Simulation summary

Compound & Space group & Case & Theory & Incompressibility [GPa] \\
\hline
ZrHfS$_{4}$ & No. 164 & same cell size and shape as HfTiS$_{4}$ & PET-OMat-S+D3(BJ) (machine-learned potential) & 61 \\